Simulation summary

crystal & space group & system & theory & remark & result \\
\hline
V2N & P-31m, No. 162 & Bi_N, lowest-energy inequivalent site & RPBE on r2SCAN geometries & not checked against measurements & defect formation energy of dissolved Bi, chemical potentials set by bulk Bi and N2 10.12 eV \\
the aqueous equilibrium [CeF4(H2O)3]⁻ + F⁻ ⇌ [CeF5(H2O)]²⁻ + 2 H2O & - & - & r2SCAN-D4/SMD//B3LYP-D4 with 12 explicit outer waters & the same calculation in ωB97M-V/SMD missed its lab check; the method's mean absolute error on like measurements is 2.9 log units; Ce's f orbital was held fixed, which can move it by several kJ/mol & log10 of the complex formation constant at 25 °C -2.8 \\